First-principles data

1. Si vacancy with added 3 H near the interface of HfO2/SiO2 on Si0.75Ge0.25(001) strained to Si, 3.1 Å into the Si0.75Ge0.25 from interface 1, the upper (001) face of Si0.75Ge0.25 against SiO2: DFT (r2SCAN) (remark: one site in one model; the defect moves or rebonds away from this site; not checked against measurements) binding energy (positive if bound) relative to 3 free H atoms (Fermi level at mid-gap of Si0.75Ge0.25) 9.08 eV, binding energy (positive if bound) relative to 3 free H atoms (Fermi level at the CBM of Si0.75Ge0.25) 8.60 eV
2. a Si vacancy with added 3 H near the interface of SiO2 on 4H-SiC(11-20), 2.3 Å into the 4H-SiC from interface 1: DFT (r2SCAN) (remark: one site in one model; the defect moves or rebonds away from this site; not checked against measurements) binding energy (positive if bound) relative to 3 free H atoms (charge -1 before and after) 11.97 eV